Crystal & Symmetry & Case & Theory & Remark & Magnetic moment [μB per atom] & experimental value \\
\hline
nickel orthotitanate & #227 & - & LAK & - & 0.57 & - \\
CoRh & P4/mmm & (110) surface, 5.6 Å film & DFT-LDA & - & 0.86 & - \\
FeNiB$_{2}$ & #38 & - & GGA-PBEsol & - & 0.24 & - \\
V$_{2}$CoNiSiGe & #24 & - & GGA-PBE & - & 0.14 & - \\
(110) nickel surface & - & 8.6 Å thick layer & GGA-PBEsol & - & 0.68 & - \\
(010) CoFe$_{2}$ surface & #65 & 17.6 Å thick layer & DFT-LDA & - & 2.25 & - \\
KCoMnAs2 & I-4m2 & (100) surface, 7.6 Å film & r2SCAN meta-GGA & doubtful & 0.68 & - \\
(110) L10 CoNi surface & - & 10.3 Å thick layer & DFT-LDA & - & 1.19 & - \\
Mn$_{3}$Pd$_{3}$Si$_{2}$Ge & #174 & - & WC & - & 1.03 & - \\
Ta$_{3}$Fe & #225 & - & r2SCAN+rVV10 & - & 0.34 & - \\
Ti$_{2}$CrN$_{3}$ & #71 & - & PW91 & - & 0.34 & - \\
(100) Ba$_{2}$TiMnSb$_{4}$ surface & #119 & 11.1 Å thick layer & GGA-PBE & doubtful & 0.47 & - \\
GeNiSi & - & thin (110)-oriented layer, roughly 8 Å in thickness, outermost Si sites occupied by Fe & GGA-PBE & - & 0.51 & - \\
chromium thiophosphate & - & free-standing 2D crystal & LAK & - & 0.50 & - \\
VCrCl6 & - & sheet & RPBE & - & 0.62 & - \\
PtNi$_{2}$ & - & thin (001)-oriented layer, parent-cubic {110} orientation, with a thickness of about 12 Å & DFT-LDA & - & 0.55 & - \\
dimanganese arsenide & - & thin (100)-oriented layer, roughly 7 Å in thickness, outermost Mn sites occupied by Cu & GGA-PBEsol & - & 1.32 & - \\
Fe$_{2}$CoNiB$_{2}$ & #42 & - & GGA-PBEsol & - & 0.73 & - \\
chromium monotelluride & - & thin (10-10)-oriented layer, roughly 10 Å in thickness, outermost Te sites occupied by Se & GGA-PBE & - & 1.88 & - \\
isoferroplatinum (Pt$_{3}$Fe) & - & (111) facet, 6.7 Å thick layer & r2SCAN meta-GGA & not the ground state & 1.14 & - \\
(110) europium(II) sulfide surface & #225 & 6.1 Å thick layer & GGA-PBEsol & - & 3.50 & - \\
Fe2O3 & R-3c & - & r2SCAN+rVV10 & - & 1.63 & saturation moment per atom 0.002 μB (α (hematite), in a saturating field, along perpendicular to [111], weak ferromagnetic moment of canted antiferromagnet) \\
NiClI & #160 & free-standing 2D crystal, 2 layers thick & LDA (VWN)+U & - & 0.67 & - \\
(001) FeSi-type manganese monosilicide surface & - & 9.0 Å thick layer & GGA-PBE & - & 0.78 & - \\
(110) Mn$_{2}$GaAl surface & #47 & 6.5 Å thick layer & GGA-PBE & - & 1.37 & - \\
MnBiInTe$_{4}$ & #160 & free-standing 2D crystal, 2 layers thick & PBE+D3(BJ) & - & 0.69 & - \\
MgCdCr$_{4}$Se$_{8}$ & #216 & - & GGA-PBEsol & - & 0.86 & - \\
Co4Pd3 & C2/m & (100) surface, 10.4 Å film & GGA-PBEsol & - & 1.16 & - \\
TiGaO$_{3}$ & #161 & - & HSE06 hybrid DFT & - & 0.20 & - \\
(110) Heusler Co$_{2}$FeGe surface & - & 8.0 Å thick layer & DFT-LDA & - & 1.21 & - \\
(111) β-cobalt surface & - & 12.0 Å thick layer & GGA-PBEsol & - & 1.63 & - \\
(110) TiAu$_{2}$ surface & #139 & 7.2 Å thick layer & DFT-LDA & - & 0.00 & - \\